DFT results

| crystal | symmetry | case | method | electronic density of states near the Fermi level (within about 0.4 eV) [states/eV per atom] |
|---|---|---|---|---|
| TiSi | Cmmm | neutral Ti vacancy, 32-atom cell | RPBE | 0.683 |